Computed values

According to ωB97M-V/C-PCM//B3LYP-D4, H3PO4-mediated Ga–N bond scission in the GaN model cluster Ga(NH2)2(NH3)-NHGa(NH2)2(NH3) in water (3 further explicit waters, etchant at 1 mol/L, a path on which the metal first binds the new group) (remark: this method missed its lab check; includes the metal's uptake of water; the metal may hold too few waters; forms with a further bridge, which can be much lower, were left out) has a G(reactant complex) − G(separated reactants) at 25 °C of -211.2 kJ/mol, a ΔG_TS1 relative to the sum of the isolated reactants (Ga–O bond making, T = 25 °C) of -195.1 kJ/mol, a Gibbs energy with respect to the infinitely separated reactants of the intermediate with the bond intact and a new group other than water coordinated to the metal at 25 °C of -237.3 kJ/mol, a Gibbs free energy of TS2 (Ga–N bond cleavage) relative to the separated reactants at 25 °C of -198.6 kJ/mol and a G(product complex) − G(separated reactants) at 25 °C of -232.6 kJ/mol. According to r2SCAN-D4/SMD//B3LYP-D4, Si–N bond cleavage in SiF3-NHSi(CH3)3 (a cluster model of SiCN) by HF2⁻ in aqueous solution (3 further explicit waters, etchant at 1 mol/L, associative path) (remark: this method missed its lab check) has a G(reactant complex) − G(separated reactants) at 25 °C of 25.7 kJ/mol, a G(first intermediate, adduct) − G(separated reactants) at 25 °C of -15.9 kJ/mol, a G(TS2, 2 H transfers) − G(separated reactants) at 25 °C of -6.3 kJ/mol, a Gibbs free energy of the second intermediate (adduct) relative to the separated reactants at 25 °C of -20.6 kJ/mol, a G(TS3, Si-O forming) − G(separated reactants) at 25 °C of -17.2 kJ/mol and a G_rel of the 3rd intermediate (adduct, T = 25 °C, zero at isolated reactants) of -52.3 kJ/mol.